Simulation summary

Within LDA, the point defect Al<sub>Mg</sub>[0] in Mg<sub>2</sub>IrAl<sub>3</sub> (P6<sub>3</sub>/mmc) (pure-element reservoirs, 36-atom supercell) (remark: doubtful: it includes the strain energy of another functional's geometry) is found to have a formation energy of 0.51 eV. The point defect Vac<sub>Cu</sub>[0] in Sr<sub>3</sub>Cu<sub>2</sub>Fe<sub>2</sub>As<sub>4</sub> (P-3m1) (pure-element reservoirs, 33-atom supercell) was studied in MACE-MPA-0 (machine-learned potential), where its formation energy equals 0.58 eV. The point defect La<sub>i</sub>[0] in Na<sub>2</sub>LaYSe<sub>4</sub> (P2/m) (pure-element reservoirs, 32-atom supercell) was studied in r2SCAN, where its formation energy equals 0.63 eV. The point defect Vac<sub>C</sub>[0] in CrCo<sub>2</sub>GaC (P4/mmm) (pure-element reservoirs, 30-atom supercell) was studied in r2SCAN (remark: doubtful), where its formation energy equals -0.06 eV. The point defect Vac<sub>Sc</sub>[0] in rock-salt scandium mononitride (32-atom supercell, Sc-rich conditions) was studied in r2SCAN, where its formation energy equals 10.16 eV. Within MACE-MPA-0 (machine-learned potential), the point defect Fe<sub>i</sub>[0] in Ti<sub>3</sub>FeS<sub>6</sub> (P-31c) (pure-element reservoirs, 40-atom supercell) is found to have a formation energy of 0.43 eV. Within r2SCAN, the point defect Vac<sub>Pd</sub>[0] in ScPdNi<sub>2</sub> (P4/mmm) (pure-element reservoirs, 32-atom supercell) (remark: doubtful) is found to have a formation energy of 2.40 eV. Within PET-OMAD-S (machine-learned potential), the point defect Al<sub>i</sub>[0] in LaAg<sub>2</sub>Al<sub>3</sub> (P6/mmm) (pure-element reservoirs, 36-atom supercell) is found to have a formation energy of 1.22 eV. Within HSE06, the point defect Vac<sub>S</sub>[0] in Li<sub>3</sub>TaSSe<sub>3</sub> (R3m) (pure-element reservoirs, 32-atom supercell) (remark: doubtful: it includes the strain energy of another functional's geometry) is found to have a formation energy of 4.16 eV. Within LDA, the point defect Si<sub>C</sub>[0] (site 4 of 4) in GeSiC (P1) (pure-element reservoirs, 48-atom supercell) (remark: doubtful: it includes the strain energy of another functional's geometry) is found to have a formation energy of -1.34 eV. Within HSE06, the point defect Vac<sub>Se</sub>[0] in LiCuIn<sub>2</sub>Se<sub>4</sub> (I-42m) (pure-element reservoirs, 32-atom supercell) (remark: doubtful: it includes the strain energy of another functional's geometry) is found to have a formation energy of 2.70 eV. Within PET-OMAD-S (machine-learned potential), a neutral Sn interstitial in Pb4Sn2S3Te3 (P3m1) (48-atom cell, from the pure elements) is found to have a formation energy of 1.68 eV. Within MACE-MPA-0 (machine-learned potential), the point defect Vac<sub>Se</sub>[0] (site 3 of 3) in WSn<sub>3</sub>S<sub>4</sub>Se<sub>4</sub> (Cm) (pure-element reservoirs, 24-atom supercell) is found to have a formation energy of 1.23 eV. A neutral Sc-on-Ni antisite in ScZrNi2 (Fm-3m) (32-atom cell, from the pure elements) was studied in PBEsol (remark: doubtful), where its formation energy equals 2.33 eV. A neutral Ga-on-Al antisite (site 1 of 4) in InGa3Al4P8 (R3m) (48-atom cell, from the pure elements) was studied in SevenNet-0+D3(BJ) (machine-learned potential), where its formation energy equals 0.40 eV. The point defect Vac<sub>La</sub>[0] (site 2 of 2) in La<sub>2</sub>HfZrO<sub>7</sub> (Imma) (pure-element reservoirs, 44-atom supercell) was studied in r²SCAN+D3(BJ)-ATM (remark: doubtful: it includes the strain energy of another functional's geometry), where its formation energy equals 14.75 eV. Within r2SCAN, the point defect Vac<sub>La</sub>[0] (next to 8 Cu and 4 Ge) in La<sub>2</sub>Cu<sub>3</sub>Ge (Fmmm) (pure-element reservoirs, 36-atom supercell) is found to have a formation energy of 3.74 eV. Within PBEsol, a neutral N vacancy (site 2 of 4) in In3N2P (P3m1) (36-atom cell, from the pure elements) is found to have a formation energy of 0.78 eV. Within r²SCAN+D3(BJ)-ATM, a neutral H interstitial in RbLiSnF6 (P312) (27-atom cell, from the pure elements) is found to have a formation energy of 1.69 eV. Within r²SCAN+SOC, the point defect Cu<sub>i</sub>[0] in YPt<sub>2</sub>Cu<sub>2</sub> (I4/mmm) (pure-element reservoirs, 25-atom supercell) (remark: doubtful: it includes the strain energy of another functional's geometry) is found to have a formation energy of 0.59 eV. Within MACE-MPA-0+D3(BJ) (machine-learned potential), the point defect Vac<sub>O</sub>[0] in KLaO<sub>2</sub> (P6<sub>3</sub>/mmc) (pure-element reservoirs, 32-atom supercell) is found to have a formation energy of 6.48 eV. A neutral Rh-on-In antisite (site 2 of 4) in Y3Rh4In7 (P-1) (28-atom cell, from the pure elements) was studied in SevenNet-l3i5 (machine-learned potential), where its formation energy equals -0.01 eV. Within r2SCAN, a neutral Hf vacancy (site 1 of 2) in Hf2WIrO8 (Cmm2) (24-atom cell, from the pure elements) (remark: doubtful) is found to have a formation energy of 9.35 eV. Within AM05, the point defect K<sub>La</sub>[0] in KLaTi<sub>2</sub>O<sub>6</sub> (Imm2) (pure-element reservoirs, 40-atom supercell) (remark: doubtful: it includes the strain energy of another functional's geometry) is found to have a formation energy of 7.31 eV.